Simulation summary

ThCr2Si2-type LaCo₂Si₂ in I4/mmm by PBE => c-axis resistivity scaling figure of merit (ρ_0λ) 9.140 10⁻¹⁶ Ω m²
HfZr₂CN₂ in P3̄m1 by PBEsol => c-axis resistivity scaling figure of merit (ρ_0λ) 11.01 10⁻¹⁶ Ω m²
TiRuPtSi₂ in I4̄m2, same cell size and shape as ZrRuPtSi₂ by PBE => c-axis resistivity scaling figure of merit (ρ_0λ) 9.314 10⁻¹⁶ Ω m²
Ti₃CN₂ in I4/mmm, same cell size and shape as Hf₃CN₂ by PBEsol => c-axis resistivity scaling figure of merit (ρ_0λ) 18.31 10⁻¹⁶ Ω m²